| Crystal | Case | Theory | Remark | Initial-state Ga 1s binding-energy shift (relative to its element's mean in the defect-free film) [eV] | Initial-state Ga 1s binding-energy shift (relative to the same atom without the defect) [eV] |
|---|---|---|---|---|---|
| low-density a-InGaZnO4 (ρ = 5.53 g/cm³) | Ga atom (bonded to 4 O; 3.74 Å from the defect) at an O vacancy holding one H (charge +1; as H on metal; the missing O was bonded to 1 In, 1 Ga and 1 Zn; nearest metals Ga at 1.7 Å, Zn at 2.0 Å, In at 2.3 Å, Ga at 2.8 Å and Ga at 3.3 Å) | r²SCAN | not checked against measurements; a learned potential made the glass; includes a lasting rearrangement of the glass; without the cell's charged background, about 0.2 eV higher per unit of positive charge; with the core hole its sign may differ | 0.71 | 0.26 |